Simulation summary

At the r2SCAN+rVV10 level, the reaction MoCl5 → MoCl4* + Cl* at a full inhibitor layer of acetic acid (bound by AcOH + OH* → C2H3O2* + H2O; 3.9 per nm²), less one molecule per cell, on a-Ta2O5 with a surface OH coverage of 4.7 per nm² (in-plane cell area 1.27 nm²) (remark: not checked against measurements; in the adsorbed product the ligand only bridges to the surface; one patch of a glass that a learned potential made; the slab has a lower form) shows a reaction energy (from the separated reactants to the adsorbed products) of -1.12 eV. According to rev-vdW-DF2, substrate-free 1L 2H-MoS2 containing an intralayer N interstitial has a most stable charge with Fermi level in mid gap of 0.00 e. According to ωB97M-V/SMD//B3LYP-D4 with no outer waters, aqueous [Ni(C8H4O4)(H2O)5] (octahedral, triplet, ligand bound by 1 carboxyl O; ligand, in any protonation state: phthalate) has a HOMO energy of -9.111 eV, a LUMO energy (may be a diffuse state) of 0.595 eV, a continuum solvation energy of -229.0 kJ/mol and a dipole moment of 15.58 D. According to r2SCAN+rVV10, the reaction O-H* + MoO2Cl2 → O-MoO2Cl* + HCl (first ligand exchange) on OH/H-terminated Ge(100)-(2×1), one of each per dimer, with all OH groups on the same side of the dimer row (in-plane supercell area 1.28 nm²) (remark: this method missed its lab check on barriers) has an activation barrier (from the adsorbed state) of 0.68 eV, a transition-state energy (relative to the separated reactants) of -0.50 eV, a reverse barrier (from the adsorbed products) of 0.15 eV and an overall barrier (largest rise from any state to a later one, desorption included) of 0.77 eV. According to r²SCAN, amorphous Ru50Ta50 with one Ta atom replaced by W (site average) (remark: this method missed its lab check; a learned potential made the glass; only 1 site gave a value; sites were chosen for an easy hop of the host's atom) has an activation energy of the vacancy hop relative to Ta's own (barrier difference less binding) of 0.10 eV. At the RPBE//rev-vdW-DF2 level, the reaction Ir(C2H4)(Cp)* → Ir(C2H4)* + (Cp)* on Si-terminated IrSi(011) (axes b < a < c) (remark: this method puts whole depositions too far uphill) shows a reaction energy (each species adsorbed separately) of -0.16 eV. According to harmonic transition-state theory on RPBE//rev-vdW-DF2, the reaction CHC(O)O* → CC(O)O* + H* on Ru(10-15) has a log10 of the forward rate constant in s⁻¹ (200 °C) of 12.9, a log10 of the forward rate constant in s⁻¹ (300 °C) of 13.0, a log10 of the forward rate constant in s⁻¹ (400 °C) of 13.1 and a log10 of the backward rate constant in s⁻¹ (300 °C, per site at unit coverages) of 4.9. According to GGA-PBEsol, La-doped wurtzite GaN with La on 16.7% of cation sites ((0001) layer biaxially strained by -2%, one Ga40La8N48 quasirandom cell, no configurational averaging) (remark: the same calculation in r2SCAN+rVV10 missed its lab check) has an optical permittivity perpendicular to c of 6.70 and an optical permittivity along c of 6.96. At the HSE level, Ge on Zn's site in Zn2SnO4 (P4122) (on the 4a site with 6 O neighbours at a mean 2.13 Å, with the pure elements as reservoirs) (remark: a lower state may be missing; not checked against measurements) shows a formation energy with Fermi level in mid gap of -1.50 eV, a most stable charge with Fermi level in mid gap of 2 e and a formation energy with Fermi level at valence band top (charge +2) of -4.83 eV. At the r2SCAN+rVV10 level, the removal of one surface atom as H2O(g) on hydroxylated anatase TiO2(001), with 4.7 terminal OH per nm², after adsorbing 3.1 HCl per nm² (1.28 nm² cell) (remark: not checked against measurements; an upper bound) shows a removal energy (at the easiest site found, with any ligands taken from the surface) of 1.35 eV. According to r2SCAN+rVV10, a free-standing (001) slab of polar orthorhombic (Pca21) Hf0.5Zr0.5O2 with 6 cation layers (c as the polar axis, Hf and Zr alternating plane by plane, 1 by 2 supercell of area 53 Å² with 1 O²⁻ shifted to its positive face from its negative face) (remark: not checked against measurements; it may have no barrier to the lower form; only metastable) has a spacing between cation layers 1 and 2 (counted from the polarization's positive face) of 2.562 Å, a spacing between cation layers 2 and 3 (counted from the polarization's positive face) of 2.497 Å, a spacing between cation layers 3 and 4 (counted from the polarization's positive face) of 2.504 Å, a spacing between cation layers 4 and 5 (counted from the polarization's positive face) of 2.542 Å and a spacing between cation layers 5 and 6 (counted from the polarization's positive face) of 2.710 Å. At the LDA level, monoclinic (P21/c) HfO2 with Pb on 6.25% of the cation sites and compensating vacancies on 3.12% of the O sites (stress-free, one quasi-random Hf30Pb2O62 cell) (remark: not checked against measurements) shows an energy relative to the polar Pca21 phase of -13.9 meV per formula unit. At the r2SCAN ΔSCF on r2SCAN+rVV10 geometries level, a surface Al atom (bonded to 5 O, and to O of the adsorbate; 0.9 Å below the adsorbate-free surface's top heavy atom) beside the adsorbed product of the step OH* + CF3COOH → O2CCF3* + H2O on hydroxylated α-Al2O3(0001) surface with 15.3 bridging OH groups per nm² (coverage 0.73 × 10¹⁴ cm⁻²) (remark: its lab check passed, but had no case like this; its calibration, in a metal, may not carry over; the product may have lower forms) shows a core-level Al 2p3/2 binding energy (from the vacuum level of the adsorbate-free surface, calibrated to one measured line) of 77.78 eV. According to harmonic transition-state theory on RPBE//rev-vdW-DF2, the reaction CH2CHCH* → CHCHCH* + H* on Si-terminated tetragonal MoSi2(112) has a log10 of the forward rate constant in s⁻¹ (200 °C) of -0.7, a log10 of the forward rate constant in s⁻¹ (300 °C) of 1.7, a log10 of the forward rate constant in s⁻¹ (400 °C) of 3.5 and a log10 of the backward rate constant in s⁻¹ (300 °C, per site at unit coverages) of 2.7. According to HSE, the complex formed by a vacant Ga site and Ti at the Ga position in beta-gallium oxide (charge 0, spin 1, on the Ga site with 4 O at a mean 1.84 Å and the Ga site with 4 O at a mean 1.84 Å, about C2h symmetry, nucleus: Ga with 4 O at 1.83 to 1.88 Å, 3.25 Å from the atom with the most spin, mean of 4 alike) (remark: the isotropic part lacks core polarization) has a principal ⁶⁹Ga hyperfine value (smallest in size) of -1.14 MHz, a principal ⁶⁹Ga hyperfine value (middle in size) of -1.70 MHz and a principal ⁶⁹Ga hyperfine value (largest in size) of -1.78 MHz. According to HSE06 ΔSCF on r2SCAN+rVV10 geometries, a surface O atom (bonded to Ga, Zn and In, and to Sn of the adsorbate; 1.7 Å below the adsorbate-free surface's top heavy atom) beside intact adsorbed Sn(NMe2)4 on bare, unpassivated amorphous InGaZnO4 (coverage 0.86 × 10¹⁴ cm⁻²) (remark: its lab check passed, but had no case like this; one small patch, and a learned potential made the glass) has a core-level O 1s binding energy (from the vacuum level of the adsorbate-free surface, calibrated to one measured line) of 536.11 eV and a core-level O 1s binding-energy shift (relative to the substrate's own line) of 0.06 eV.